Task: estimate the DD-RSH-CAM with spin-orbit coupling result for ilmenite-type SnCaO3.
Answer: offset of the lowest direct gap above the band gap calculated with DD-RSH-CAM 0.24 eV

Task: estimate the DD-RSH-CAM with spin-orbit coupling result for stibnite Sb2S3.
Answer: offset of the lowest direct gap above the band gap calculated with DD-RSH-CAM 0.09 eV

Task: estimate the DD-RSH-CAM with spin-orbit coupling result for Ga2Ag2Te3S in C2.
Answer: offset of the lowest direct gap above the band gap calculated with DD-RSH-CAM 0.00 eV

Q: What does DD-RSH-CAM with spin-orbit coupling give for Cd2TiO4 in Pbam?
A: The offset of the lowest direct gap above the band gap calculated with DD-RSH-CAM is 0.00 eV.

Task: estimate the DD-RSH-CAM with spin-orbit coupling result for ordered Mg0.5Zn0.5Se in Pmn21.
Answer: offset of the lowest direct gap above the band gap calculated with DD-RSH-CAM 0.00 eV

Task: estimate the DD-RSH-CAM with spin-orbit coupling result for Sr3Ga3Ge2NbO14 in P321.
Answer: offset of the lowest direct gap above the band gap calculated with DD-RSH-CAM 0.10 eV

Q: What does DD-RSH-CAM give for MgC20N2F28 in P-1?
A: The offset of the lowest direct gap above the band gap calculated with DD-RSH-CAM is 0.04 eV.

Task: estimate the DD-RSH-CAM with spin-orbit coupling result for MoTeSe in Pnma.
Answer: offset of the lowest direct gap above the band gap calculated with DD-RSH-CAM 0.10 eV

Q: What does DD-RSH-CAM with spin-orbit coupling give for WO2F2 in Pmc21?
A: The offset of the lowest direct gap above the band gap calculated with DD-RSH-CAM is 1.18 eV.

Task: estimate the DD-RSH-CAM with spin-orbit coupling result for Ag2CdSiTeS3 in Cm.
Answer: offset of the lowest direct gap above the band gap calculated with DD-RSH-CAM 0.21 eV

Q: What does DD-RSH-CAM with spin-orbit coupling give for monoclinic ZrLi2O3 in C2/c?
A: The offset of the lowest direct gap above the band gap calculated with DD-RSH-CAM is 0.00 eV.

Task: estimate the DD-RSH-CAM with spin-orbit coupling result for rock-salt SrO.
Answer: offset of the lowest direct gap above the band gap calculated with DD-RSH-CAM 0.07 eV

Q: What does DD-RSH-CAM with spin-orbit coupling give for Cd2OS in I-42d?
A: The offset of the lowest direct gap above the band gap calculated with DD-RSH-CAM is 0.00 eV.

Task: estimate the DD-RSH-CAM with spin-orbit coupling result for β-NbON.
Answer: offset of the lowest direct gap above the band gap calculated with DD-RSH-CAM 0.14 eV

Q: What does DD-RSH-CAM with spin-orbit coupling give for ordered Mg0.5Zn0.5O in P3m1?
A: The offset of the lowest direct gap above the band gap calculated with DD-RSH-CAM is 0.00 eV.

Q: What does DD-RSH-CAM give for wurtzite MgS in P63mc?
A: The offset of the lowest direct gap above the band gap calculated with DD-RSH-CAM is 0.00 eV.

Q: What does DD-RSH-CAM give for X2-Sc2SiO5?
A: The offset of the lowest direct gap above the band gap calculated with DD-RSH-CAM is 0.04 eV.

Task: estimate the DD-RSH-CAM with spin-orbit coupling result for InSb2Se in P-1.
Answer: offset of the lowest direct gap above the band gap calculated with DD-RSH-CAM 0.26 eV

Task: estimate the DD-RSH-CAM with spin-orbit coupling result for HfSeS in P3m1.
Answer: offset of the lowest direct gap above the band gap calculated with DD-RSH-CAM 1.00 eV

Task: estimate the DD-RSH-CAM with spin-orbit coupling result for Rb2In2B2P4O16(OH)2 in P-1.
Answer: offset of the lowest direct gap above the band gap calculated with DD-RSH-CAM 0.02 eV

Task: estimate the DD-RSH-CAM with spin-orbit coupling result for Mo3MgS4 in P-1.
Answer: offset of the lowest direct gap above the band gap calculated with DD-RSH-CAM 0.14 eV

Task: estimate the DD-RSH-CAM with spin-orbit coupling result for M'-YTaO4 in P2/c.
Answer: offset of the lowest direct gap above the band gap calculated with DD-RSH-CAM 0.46 eV

Task: estimate the DD-RSH-CAM with spin-orbit coupling result for CdNa2S2 in Ibam.
Answer: offset of the lowest direct gap above the band gap calculated with DD-RSH-CAM 0.00 eV

Q: What does DD-RSH-CAM give for Al4B6O15 in R3?
A: The offset of the lowest direct gap above the band gap calculated with DD-RSH-CAM is 0.19 eV.